Relaxed structures from a DFT study of these cases:
- bis(ethylcyclopentadienyl)ruthenium adsorbed on a full inhibitor layer of benzoic acid (bound by PhCOOH + OH* → C7H5O2* + H2O; 3.4 per nm²) on amorphous SiO2 with 4.1 OH per nm²
- the reaction [C7H5O2]* + Ru(EtCp)2 → EtCp* + [C7H5O2]Ru(EtCp) (Ru(EtCp)2 = bis(ethylcyclopentadienyl)ruthenium) at a full inhibitor layer of benzoic acid (bound by PhCOOH + OH* → C7H5O2* + H2O; 3.4 per nm²) on amorphous SiO2 with 4.1 OH per nm²
- the reaction O-H* + Ru(EtCp)2 → O-Ru(EtCp)* + EtCpH (Ru(EtCp)2 = bis(ethylcyclopentadienyl)ruthenium) at a full inhibitor layer of benzoic acid (bound by PhCOOH + OH* → C7H5O2* + H2O; 3.4 per nm²) on amorphous SiO2 with 4.1 OH per nm²
- bis(ethylcyclopentadienyl)ruthenium adsorbed on a full inhibitor layer of benzoic acid (bound by PhCOOH + OH* → C7H5O2* + H2O; 3.4 per nm²), less one molecule per cell, on amorphous SiO2 with 4.1 OH per nm²
- the reaction O-H* + Ru(EtCp)2 → O-Ru(EtCp)* + EtCpH (Ru(EtCp)2 = bis(ethylcyclopentadienyl)ruthenium) at a full inhibitor layer of benzoic acid (bound by PhCOOH + OH* → C7H5O2* + H2O; 3.4 per nm²), less one molecule per cell, on amorphous SiO2 with 4.1 OH per nm²
- the reaction [C7H5O2]* + Ru(EtCp)2 → EtCp* + [C7H5O2]Ru(EtCp) (Ru(EtCp)2 = bis(ethylcyclopentadienyl)ruthenium) at a full inhibitor layer of benzoic acid (bound by PhCOOH + OH* → C7H5O2* + H2O; 3.4 per nm²), less one molecule per cell, on amorphous SiO2 with 4.1 OH per nm²

They can include metastable forms and reference structures, such as a clean host or a free molecule. Learned potentials proposed many of the starting structures, and made any amorphous part.

A slab (C42H46O64RuSi29), relaxed in r2SCAN+rVV10 with the first 34 atoms held:
182
Lattice="12.0481 0 0 -0.1842 12.0409 0 0 0 30" pbc="T T F"
H 6.495 8.504 6
H 1.397 2.37 6.221
H 5.891 4.253 6.189
H 11.44 11.547 6.236
O 0.269 11.591 6.618
O 0.771 2.226 6.933
O 8.161 3.645 7.092
H 10.633 4.226 7.212
Si 6.606 3.958 7.436
Si 6.571 8.685 7.449
Si 0.771 0.764 7.654
O 7.192 10.182 7.744
H 2.94 4.14 7.884
Si 9.444 3.98 8.027
O 5.941 2.668 8.148
O 7.549 7.546 8.092
O 5.076 8.57 8.086
O 2.237 0.405 8.21
O 6.488 5.182 8.481
O 9.145 0.083 8.704
O 11.695 0.874 8.784
O 9.067 5.368 8.81
O 3.884 10.753 8.875
O 9.703 2.679 8.951
Si 7.654 6.183 8.968
Si 7.948 10.878 9.001
Si 3.326 0.06 9.346
Si 10.2 1.178 9.301
Si 4.285 9.267 9.312
O 8.806 9.659 9.647
O 2.968 8.441 9.835
O 6.863 11.426 10.101
O 5.329 9.28 10.562
O 2.308 11.819 10.685
Si 3.016 4.3 9.333
O 2.986 5.893 9.49
O 4.467 1.168 9.659
Si 5.362 2.516 9.666
O 4.394 3.758 9.983
O 1.819 3.572 10.147
O 7.287 6.472 10.507
Si 2.839 7.03 10.599
O 6.53 2.602 10.803
O 10.356 1.113 10.901
Si 9.194 9.471 11.213
O 1.411 6.799 11.342
O 11.736 3.315 11.528
O 10.676 10.005 11.491
O 4.132 7.044 11.593
Si 1.308 3.321 11.666
O 9.002 7.96 11.728
Si 7.106 11.497 11.704
O 9.033 3.188 11.76
Si 10.46 2.4 11.894
Si 7.653 7.08 11.944
Si 4.971 8.405 11.926
Si 7.609 2.433 12.002
Si 2.014 0.288 12.14
O 7.981 0.858 12.06
O 8.16 10.345 12.104
O 1.943 1.92 12.221
O 0.336 11.795 12.374
O 6.412 7.969 12.526
O 1.733 4.57 12.638
O 5.859 11.336 12.719
Si 1.208 6.106 12.811
Si 11.415 10.594 12.801
O 4.002 9.267 12.886
O 7.976 5.915 12.995
O 2.773 11.628 13.258
O 10.758 1.865 13.377
O 11.748 6.064 13.442
O 0.212 9.341 13.369
O 7.101 2.754 13.507
O 1.949 7.206 13.766
O 10.328 11.271 13.824
Si 3.382 10.299 13.974
H 7.84 10.067 14.182
Si 10.346 0.735 14.438
Si 1.15 8.497 14.392
Si 5.978 11.284 14.37
Si 8.477 5.829 14.519
O 9.046 4.339 14.734
O 5.567 5.172 14.732
Si 7.43 1.888 14.846
O 9.666 6.915 14.799
O 7.18 10.314 14.839
O 6.314 0.735 14.948
O 8.856 1.122 14.91
Si 11.235 6.566 14.911
O 2.277 9.535 14.892
O 4.577 10.743 14.95
H 1.499 2.111 15.228
O 0.091 7.818 15.431
C 5.974 6.037 15.466
H 9.42 4.067 15.59
O 7.302 6.341 15.56
O 11.426 0.907 15.661
H 3.838 2.738 15.702
O 1.32 4.658 15.814
H 3.377 5.729 15.835
C 2.08 1.535 15.937
O 11.295 5.443 16.122
C 3.393 1.892 16.216
O 7.145 2.791 16.197
C -0.03 11.993 16.247
C 5.132 6.837 16.381
C 3.777 6.507 16.471
O 11.61 10.879 16.47
C 1.516 0.423 16.566
C 0.389 4.858 16.561
H 8.846 11.322 16.631
H 8.99 7.725 17.142
H 6.703 8.125 17.098
C 4.126 1.169 17.152
O 9.154 3.133 17.155
C 7.94 3.174 17.211
C 5.662 7.844 17.187
H 5.334 3.971 17.33
H 5.15 1.446 17.37
C 2.966 7.166 17.382
H 1.915 6.917 17.455
H 6.416 10.676 17.532
C 2.083 11.721 17.48
C 8.506 11.447 17.644
C 3.56 0.067 17.787
H 2.242 3.51 17.893
H 1.634 10.846 17.93
C 0.372 4.551 18.004
C 4.85 8.48 18.116
H 11.244 8.839 18.061
C 7.218 11.08 18.131
C 9.206 7.94 18.178
C 3.506 8.142 18.215
C 5.861 4.098 18.267
C 7.197 3.705 18.37
H 10.561 5.56 18.41
C 1.452 3.854 18.549
H 3.959 11.538 18.501
H 10.463 0.276 18.694
C 10.412 8.524 18.673
C 9.266 11.944 18.743
C 11.394 5.013 18.831
H 5.281 9.228 18.771
H 2.877 8.638 18.946
Ru 8.751 9.859 19.104
H 7.354 7.265 19.247
H 4.204 5.021 19.264
C 8.337 7.709 19.288
C 5.229 4.68 19.357
C 7.189 11.339 19.537
H 8.927 3.57 19.621
C 7.889 3.876 19.571
H 0.859 9.568 19.614
C 1.5 3.61 19.912
C 8.461 11.877 19.924
H 11.868 10.946 19.953
C 10.295 8.662 20.096
C 11.46 4.787 20.199
H 6.35 11.171 20.196
H 2.334 3.06 20.331
C 0.313 10.084 20.406
C 9.008 8.156 20.466
C 5.916 4.839 20.555
C 0.482 4.082 20.738
C 7.243 4.427 20.665
H 10.675 5.171 20.84
C 11.342 9.152 21.046
H 1.041 10.44 21.137
C 9.047 0.33 21.277
H 8.811 1.401 21.345
H 10.136 0.254 21.365
H 5.419 5.293 21.404
H 8.618 8.111 21.473
H 11.865 8.284 21.47
H 7.775 4.554 21.6
H 0.528 3.903 21.807
H 10.851 9.651 21.887
H 8.393 10.566 22.368
C 8.195 11.637 22.433
H 7.112 11.777 22.417
H 8.561 12.004 23.393

A slab (C28H28O64Si29), relaxed in r2SCAN+rVV10 with the first 34 atoms held:
149
Lattice="12.0481 0 0 -0.1842 12.0409 0 0 0 30" pbc="T T F"
H 6.495 8.504 6
H 1.397 2.37 6.221
H 5.891 4.253 6.189
H 11.44 11.547 6.236
O 0.269 11.591 6.618
O 0.771 2.226 6.933
O 8.161 3.645 7.092
H 10.633 4.226 7.212
Si 6.606 3.958 7.436
Si 6.571 8.685 7.449
Si 0.771 0.764 7.654
O 7.192 10.182 7.744
H 2.94 4.14 7.884
Si 9.444 3.98 8.027
O 5.941 2.668 8.148
O 7.549 7.546 8.092
O 5.076 8.57 8.086
O 2.237 0.405 8.21
O 6.488 5.182 8.481
O 9.145 0.083 8.704
O 11.695 0.874 8.784
O 9.067 5.368 8.81
O 3.884 10.753 8.875
O 9.703 2.679 8.951
Si 7.654 6.183 8.968
Si 7.948 10.878 9.001
Si 3.326 0.06 9.346
Si 10.2 1.178 9.301
Si 4.285 9.267 9.312
O 8.806 9.659 9.647
O 2.968 8.441 9.835
O 6.863 11.426 10.101
O 5.329 9.28 10.562
O 2.308 11.819 10.685
Si 3.011 4.298 9.331
O 2.988 5.891 9.484
O 4.467 1.166 9.659
Si 5.358 2.517 9.663
O 4.386 3.754 9.984
O 1.809 3.57 10.14
O 7.3 6.47 10.511
Si 2.843 7.028 10.594
O 6.526 2.606 10.796
O 10.354 1.112 10.901
Si 9.194 9.482 11.217
O 1.414 6.795 11.332
O 11.738 3.305 11.548
O 10.667 10.035 11.508
O 4.136 7.04 11.587
O 9.029 3.194 11.739
Si 1.311 3.32 11.664
O 9.01 7.97 11.731
Si 7.103 11.5 11.705
Si 10.45 2.399 11.894
Si 7.667 7.081 11.949
Si 4.977 8.4 11.925
Si 7.608 2.441 11.99
Si 2.017 0.29 12.14
O 7.973 0.865 12.061
O 8.16 10.355 12.108
O 1.953 1.922 12.22
O 0.337 11.808 12.393
O 6.417 7.96 12.525
O 1.749 4.569 12.626
O 5.858 11.336 12.721
Si 1.225 6.104 12.804
Si 11.411 10.611 12.821
O 4.007 9.261 12.885
O 8.007 5.921 13.002
O 2.786 11.633 13.249
O 10.704 1.859 13.379
O 11.768 6.061 13.439
O 0.203 9.347 13.373
O 7.1 2.772 13.493
O 1.965 7.219 13.744
O 10.343 11.275 13.88
Si 3.388 10.301 13.966
H 7.923 10.194 14.287
Si 1.16 8.498 14.376
Si 5.972 11.296 14.374
Si 10.312 0.748 14.466
Si 8.525 5.793 14.518
O 9.11 4.302 14.695
O 5.56 5.177 14.743
Si 7.4 1.902 14.833
O 9.704 6.878 14.833
O 6.27 0.763 14.928
O 8.812 1.112 14.94
Si 11.275 6.55 14.919
O 2.27 9.551 14.88
O 7.175 10.347 14.873
O 4.578 10.738 14.95
H 1.533 1.882 15.114
O 0.117 7.817 15.427
H 3.927 2.34 15.501
C 6.012 6.032 15.463
H 9.43 4.012 15.569
O 7.353 6.252 15.579
O 11.393 1.003 15.665
O 1.434 4.741 15.688
C 2.055 1.385 15.922
H 3.42 5.835 15.886
C 3.398 1.651 16.15
O 11.391 5.415 16.121
O 7.084 2.822 16.169
C 5.214 6.92 16.332
C 12.016 0.107 16.478
C 0.515 4.835 16.472
C 3.849 6.653 16.45
C 1.378 0.473 16.735
H 6.841 8.198 16.916
O 11.276 11.174 16.916
C 5.788 7.981 17.034
C 4.054 1.038 17.211
O 9.062 3.224 17.16
C 7.846 3.266 17.178
H 5.194 3.928 17.247
C 3.067 7.426 17.292
H 5.103 1.246 17.385
H 2.007 7.22 17.393
H 2.522 3.574 17.633
C 1.861 11.887 17.788
C 0.551 4.371 17.872
C 4.995 8.761 17.863
C 3.375 0.144 18.035
C 3.64 8.48 18
C 5.717 4.161 18.166
C 1.706 3.731 18.326
C 7.073 3.853 18.29
H 10.644 5.09 18.389
H 5.435 9.596 18.395
H 1.315 11.176 18.396
H 3.022 9.091 18.647
C 11.535 4.594 18.748
H 3.709 11.712 18.861
H 4.022 5.084 19.098
C 5.062 4.805 19.207
H 8.808 3.915 19.535
C 7.758 4.168 19.466
C 1.79 3.296 19.638
H 2.684 2.789 19.979
C 11.632 4.171 20.066
C 5.746 5.113 20.377
C 0.728 3.517 20.509
C 7.093 4.786 20.511
H 10.814 4.353 20.753
H 5.228 5.618 21.184
H 7.623 5.026 21.425
H 0.794 3.181 21.538

A slab (C28H28O64Si29), relaxed in r2SCAN+rVV10 with the first 34 atoms held:
149
Lattice="12.0481 0 0 -0.1842 12.0409 0 0 0 30" pbc="T T F"
H 6.495 8.504 6
H 1.397 2.37 6.221
H 5.891 4.253 6.189
H 11.44 11.547 6.235
O 0.269 11.591 6.618
O 0.771 2.226 6.933
O 8.161 3.645 7.092
H 10.633 4.226 7.212
Si 6.606 3.958 7.436
Si 6.571 8.685 7.449
Si 0.771 0.764 7.654
O 7.192 10.182 7.744
H 2.94 4.14 7.884
Si 9.444 3.98 8.027
O 5.941 2.668 8.148
O 7.549 7.546 8.092
O 5.076 8.57 8.086
O 2.237 0.405 8.21
O 6.488 5.182 8.481
O 9.145 0.083 8.704
O 11.695 0.874 8.784
O 9.067 5.368 8.81
O 3.884 10.753 8.875
O 9.703 2.679 8.951
Si 7.654 6.183 8.968
Si 7.948 10.878 9.001
Si 3.326 0.06 9.346
Si 10.2 1.178 9.301
Si 4.285 9.267 9.312
O 8.806 9.659 9.647
O 2.968 8.441 9.835
O 6.863 11.426 10.101
O 5.329 9.28 10.562
O 2.308 11.819 10.685
Si 3.009 4.305 9.329
O 2.999 5.899 9.47
O 4.469 1.167 9.662
Si 5.357 2.521 9.664
O 4.38 3.754 9.984
O 1.803 3.592 10.146
O 7.32 6.461 10.52
Si 2.847 7.025 10.591
O 6.527 2.633 10.797
O 10.341 1.107 10.904
Si 9.207 9.487 11.212
O 1.421 6.769 11.328
O 10.69 10.034 11.468
O 11.741 3.292 11.557
O 4.143 7.037 11.581
Si 1.314 3.324 11.669
O 9.018 7.981 11.735
Si 7.105 11.495 11.702
O 9.037 3.188 11.77
Si 10.456 2.385 11.907
Si 4.979 8.398 11.923
Si 7.598 2.459 12
Si 7.678 7.087 11.958
Si 2.029 0.296 12.141
O 7.929 0.877 12.072
O 8.194 10.382 12.104
O 1.968 1.927 12.212
O 0.346 11.817 12.39
O 6.425 7.971 12.517
O 1.743 4.562 12.65
O 5.858 11.28 12.704
Si 1.23 6.106 12.814
Si 11.432 10.599 12.785
O 3.999 9.254 12.881
O 8.028 5.949 13.035
O 0.228 9.339 13.324
O 2.797 11.637 13.25
O 10.732 1.83 13.388
O 11.772 6.072 13.449
O 7.097 2.809 13.508
O 1.976 7.242 13.722
O 10.356 11.236 13.849
Si 3.386 10.296 13.961
Si 10.298 0.697 14.439
Si 1.163 8.51 14.358
H 7.958 10.239 14.36
Si 5.962 11.273 14.353
Si 8.516 5.853 14.565
O 5.483 5.56 14.674
O 6.214 0.766 14.844
O 8.776 1.035 14.84
Si 7.383 1.864 14.799
O 9.073 4.367 14.841
Si 11.291 6.565 14.934
O 9.725 6.911 14.86
O 2.266 9.56 14.879
O 7.166 10.353 14.896
H 1.117 2.225 15.032
O 4.58 10.712 14.952
H 3.399 3.145 15.257
O 0.127 7.847 15.419
C 6.018 6.193 15.55
O 7.365 6.344 15.634
O 11.244 0.919 15.746
C 1.815 1.779 15.729
O 1.579 5.116 15.662
H 3.428 6.635 15.66
H 9.198 4.186 15.797
C 3.096 2.295 15.858
O 11.469 5.439 16.147
O 7.291 2.694 16.216
C 0.088 0.074 16.348
C 1.425 0.679 16.497
C 0.675 5.04 16.467
C 3.924 7.034 16.535
C 5.307 6.892 16.645
O 11.638 11.013 16.716
C 3.967 1.744 16.79
H 4.952 2.177 16.915
C 8.222 2.62 17.207
H 6.44 0.546 17.25
C 2.322 0.099 17.397
O 8.934 3.578 17.427
H 2.137 7.795 17.446
C 3.21 7.672 17.538
C 3.583 0.648 17.557
H 2.958 4.439 17.631
C 7.331 0.362 17.834
C 0.832 4.542 17.845
H 7.049 7.28 17.837
C 5.975 7.388 17.766
C 8.314 1.348 17.938
H 1.823 11.27 17.96
H 4.272 0.215 18.274
C 2.124 4.266 18.297
H 10.79 4.575 18.337
H 6.567 10.411 18.355
C 7.322 11.18 18.461
C 9.471 1.104 18.685
H 10.236 1.869 18.735
C 11.786 4.357 18.692
C 3.873 8.152 18.662
C 5.252 8.003 18.778
C 8.482 10.935 19.187
C 9.462 11.918 19.301
H 3.314 8.639 19.453
C 2.319 3.786 19.581
H 5.763 8.367 19.662
H 8.633 9.968 19.652
H 10.374 11.714 19.848
H 3.321 3.571 19.93
C -0.06 3.87 19.975
C 1.227 3.581 20.419
H 11.14 3.716 20.631
H 1.38 3.201 21.422

A slab (C42H46O64RuSi29), relaxed in r2SCAN+rVV10 with the first 34 atoms held:
182
Lattice="12.0481 0 0 -0.1842 12.0409 0 0 0 30" pbc="T T F"
H 6.495 8.504 6
H 1.397 2.37 6.221
H 5.891 4.253 6.189
H 11.44 11.547 6.236
O 0.269 11.591 6.618
O 0.771 2.226 6.933
O 8.161 3.645 7.092
H 10.633 4.226 7.212
Si 6.606 3.958 7.436
Si 6.571 8.685 7.449
Si 0.771 0.764 7.654
O 7.192 10.182 7.744
H 2.94 4.14 7.884
Si 9.444 3.98 8.027
O 5.941 2.668 8.148
O 7.549 7.546 8.092
O 5.076 8.57 8.086
O 2.237 0.405 8.21
O 6.488 5.182 8.481
O 9.145 0.083 8.704
O 11.695 0.874 8.784
O 9.067 5.368 8.81
O 3.884 10.753 8.875
O 9.703 2.679 8.951
Si 7.654 6.183 8.968
Si 7.948 10.878 9.001
Si 3.326 0.06 9.346
Si 10.2 1.178 9.301
Si 4.285 9.267 9.312
O 8.806 9.659 9.647
O 2.968 8.441 9.835
O 6.863 11.426 10.101
O 5.329 9.28 10.562
O 2.308 11.819 10.685
Si 3.005 4.312 9.324
O 3.054 5.906 9.466
O 4.478 1.159 9.665
Si 5.357 2.52 9.667
O 4.354 3.732 9.99
O 1.765 3.643 10.131
O 7.313 6.437 10.529
Si 2.86 7.028 10.58
O 6.512 2.681 10.813
O 10.34 1.099 10.901
Si 9.19 9.449 11.207
O 1.421 6.763 11.283
O 10.71 9.907 11.405
O 11.731 3.299 11.597
O 4.114 7.072 11.618
O 9.062 3.183 11.687
Si 1.298 3.351 11.655
Si 7.108 11.487 11.735
O 8.979 7.949 11.764
Si 10.457 2.364 11.92
Si 4.966 8.433 11.938
Si 7.622 2.494 11.979
Si 7.647 7.048 11.983
Si 1.922 0.32 12.074
O 7.883 0.907 12.063
O 8.228 10.393 12.082
O 1.941 1.945 12.172
O 0.225 11.862 12.208
O 6.393 7.94 12.524
O 1.778 4.571 12.64
Si 11.438 10.573 12.673
Si 1.264 6.116 12.768
O 5.948 11.246 12.837
O 4.007 9.334 12.886
O 7.955 5.885 13.069
O 0.369 9.401 13.2
O 2.583 11.638 13.226
O 10.714 1.75 13.389
O 11.818 6.074 13.403
O 7.274 2.938 13.52
O 2.003 7.235 13.697
O 10.352 11.144 13.744
Si 3.308 10.379 13.922
O 9.706 4.214 14.255
Si 1.19 8.526 14.286
Si 10.252 0.568 14.384
H 3.29 2.571 14.437
Si 8.764 5.513 14.411
Si 5.867 11.467 14.498
H 1.028 1.571 14.589
O 8.723 0.918 14.749
O 6.071 1.05 14.706
Si 7.427 1.887 14.758
O 9.743 6.764 14.801
H 7.363 8.892 14.799
Si 11.336 6.563 14.88
O 2.287 9.539 14.881
O 4.361 11.043 14.899
H 4.738 8.316 14.989
H 9.844 3.714 15.084
H 7.171 7.172 15.054
O 0.066 7.932 15.299
C 2.81 2.446 15.4
C 1.546 1.885 15.484
O 5.682 5.041 15.492
C 6.973 8.148 15.488
O 6.897 10.768 15.457
H 9.653 9.499 15.568
O 11.189 0.561 15.697
O 7.899 5.257 15.79
C 5.497 8.286 15.755
O 11.651 5.515 16.127
C 6.629 5.157 16.226
O 7.454 2.567 16.281
O 1.839 5.751 16.288
H 4.453 3.277 16.473
C 3.466 2.842 16.558
C 9.652 9.63 16.65
C 0.938 1.704 16.728
O 9.631 2.945 16.693
C 0.772 5.589 16.824
H 5.309 0.698 16.948
C 11.716 0.96 16.865
C 7.481 8.35 16.903
H 9.169 10.584 16.864
H 10.688 9.679 16.988
H 2.732 11.545 16.964
C 8.513 2.685 17.102
H 9.435 7.544 17.131
C 5.212 7.945 17.076
C 8.909 8.488 17.33
Ru 6.023 9.961 17.254
H 2.555 9.083 17.407
H 4.238 7.723 17.484
H 4.41 5.085 17.673
C 6.545 5.223 17.709
C 5.321 12.007 17.716
C 2.845 2.709 17.798
C 6.445 7.987 17.802
O 11.226 0.636 17.919
C 1.585 2.141 17.886
H 1.106 9.929 17.943
H 8.65 5.474 18.031
C 2.886 11.148 17.971
H 7.74 0.128 18.072
C 2.176 9.809 18.125
H 10.739 4.51 18.215
H 6.07 2.544 18.301
C 5.285 5.178 18.306
C 0.587 5.504 18.29
C 4.351 11.137 18.259
C 6.61 11.716 18.308
H 8.93 8.625 18.418
C 8.201 2.482 18.533
C 7.678 5.409 18.502
H 2.464 6.467 18.637
H 3.352 3.04 18.698
H 2.423 11.873 18.65
H 1.096 2 18.842
C 11.496 4.94 18.86
H 6.559 7.784 18.856
C 6.886 2.425 18.997
H 10.272 2.311 19.055
C 1.591 6.029 19.105
H 2.292 9.402 19.133
C 5.045 10.279 19.179
C 6.423 10.669 19.242
C 9.258 2.308 19.427
C 5.165 5.307 19.681
H 4.595 9.475 19.744
C 7.555 5.553 19.876
H 7.19 10.222 19.857
H 4.184 5.263 20.14
C 11.372 4.892 20.243
C 6.63 2.215 20.339
C 6.299 5.496 20.468
H 8.439 5.712 20.481
C 1.447 6.008 20.483
H 5.605 2.174 20.688
H 10.501 4.426 20.686
C 8.996 2.073 20.769
C 0.315 5.434 21.054
H 2.212 6.444 21.116
C 7.683 2.032 21.228
H 9.819 1.909 21.454
H 6.201 5.599 21.543
H 0.205 5.409 22.132
H 7.481 1.849 22.277

A slab (C35H36O64RuSi29), relaxed in r2SCAN+rVV10 with the first 34 atoms held:
165
Lattice="12.0481 0 0 -0.1842 12.0409 0 0 0 30" pbc="T T F"
H 6.495 8.504 6
H 1.397 2.37 6.221
H 5.891 4.253 6.189
H 11.44 11.547 6.236
O 0.269 11.591 6.618
O 0.771 2.226 6.933
O 8.161 3.645 7.092
H 10.633 4.226 7.212
Si 6.606 3.958 7.436
Si 6.571 8.685 7.449
Si 0.771 0.764 7.654
O 7.192 10.182 7.744
H 2.94 4.14 7.884
Si 9.444 3.98 8.027
O 5.941 2.668 8.148
O 7.549 7.546 8.092
O 5.076 8.57 8.086
O 2.237 0.405 8.21
O 6.488 5.182 8.481
O 9.145 0.083 8.704
O 11.695 0.874 8.784
O 9.067 5.368 8.81
O 3.884 10.753 8.875
O 9.703 2.679 8.951
Si 7.654 6.183 8.968
Si 7.948 10.878 9.001
Si 3.326 0.06 9.346
Si 10.2 1.178 9.301
Si 4.285 9.267 9.312
O 8.806 9.659 9.647
O 2.968 8.441 9.835
O 6.863 11.426 10.101
O 5.329 9.28 10.562
O 2.308 11.819 10.685
Si 3.01 4.308 9.33
O 3.006 5.9 9.485
O 4.467 1.166 9.661
Si 5.357 2.516 9.663
O 4.375 3.746 9.989
O 1.791 3.612 10.146
O 7.315 6.456 10.52
Si 2.854 7.032 10.598
O 6.523 2.622 10.8
O 10.342 1.103 10.903
Si 9.206 9.47 11.211
O 1.421 6.794 11.332
O 10.696 10.007 11.458
O 11.733 3.288 11.568
O 4.137 7.046 11.6
Si 1.302 3.331 11.665
O 9.021 7.956 11.734
Si 7.107 11.467 11.715
O 9.034 3.17 11.763
Si 10.453 2.37 11.917
Si 4.973 8.417 11.932
Si 7.602 2.432 11.99
Si 7.659 7.096 11.958
Si 2.013 0.305 12.127
O 7.932 0.857 12.083
O 8.206 10.369 12.088
O 1.98 1.941 12.199
O 0.315 11.861 12.328
O 6.426 8.004 12.492
O 1.724 4.571 12.655
Si 11.453 10.607 12.747
O 5.874 11.261 12.738
Si 1.208 6.116 12.799
O 3.967 9.277 12.861
O 7.927 5.937 13.047
O 0.347 9.382 13.218
O 2.745 11.648 13.266
O 10.74 1.804 13.393
O 11.75 6.083 13.431
O 7.105 2.783 13.505
O 1.95 7.195 13.775
O 10.406 11.212 13.856
Si 3.375 10.311 13.959
Si 1.172 8.529 14.321
H 3.39 2.939 14.399
Si 5.994 11.226 14.398
Si 10.337 0.667 14.455
O 9.362 4.311 14.545
Si 8.584 5.72 14.494
H 1.151 1.9 14.555
Si 7.414 1.827 14.788
O 9.666 6.908 14.802
O 6.262 0.727 14.899
O 8.832 1.047 14.904
Si 11.249 6.622 14.89
O 2.277 9.546 14.895
O 7.194 10.312 14.89
O 4.555 10.739 14.948
O 5.756 7.008 15.176
O 0.012 7.973 15.318
C 1.66 2.231 15.449
C 2.916 2.814 15.365
H 9.474 3.932 15.446
O 11.377 0.761 15.7
O 7.524 5.732 15.753
C 6.339 6.345 15.992
O 11.528 5.577 16.139
O 7.249 2.738 16.151
Ru 8.211 9.699 16.429
C 3.56 3.233 16.523
H 4.543 3.684 16.46
C 1.042 2.073 16.689
C 11.775 1.414 16.822
O 1.566 6.036 16.859
H 3.906 6.854 16.91
O 9.245 3.273 16.996
C 0.4 5.89 17.106
C 8.132 2.806 17.156
H 5.157 9.405 17.17
H 10.715 8.561 17.273
C 5.851 6.079 17.368
H 10.377 11.223 17.47
H 5.677 1.807 17.729
C 4.538 6.429 17.679
C 9.841 9.055 17.666
C 9.661 10.468 17.745
O 11.138 1.358 17.843
C 1.684 2.514 17.849
C 2.944 3.083 17.763
H 5.378 10.944 17.992
H 7.684 5.226 18.091
H 8.445 7.373 18.098
C 8.637 8.434 18.091
H 10.309 4.611 18.215
C 5.205 9.877 18.152
C 8.335 10.722 18.232
C 6.665 5.493 18.34
C 7.645 2.293 18.446
C 11.847 6.088 18.445
C 7.687 9.454 18.447
H 7.9 11.694 18.409
C 6.345 1.803 18.581
H 4.232 9.758 18.635
H 3.45 3.424 18.659
H 1.185 2.387 18.802
C 10.733 5.364 18.866
H 1.193 7.647 18.912
C 4.05 6.198 18.956
C 6.31 9.253 18.999
H 6.127 8.184 19.116
H 3.019 6.435 19.182
C 0.351 7.067 19.273
H 9.546 2.606 19.385
C 8.527 2.27 19.53
C 6.176 5.276 19.619
C 5.924 1.305 19.805
H 4.917 0.918 19.908
C 4.868 5.633 19.929
H 6.29 9.685 20.009
C 10.193 5.605 20.122
H 6.808 4.815 20.369
H 9.338 5.028 20.457
C 11.829 7.33 20.509
C 8.099 1.77 20.749
C 6.798 1.29 20.887
H 4.481 5.456 20.926
C 10.731 6.592 20.939
H 0.184 8.119 21.133
H 8.782 1.74 21.589
H 6.47 0.89 21.839
H 10.29 6.793 21.908
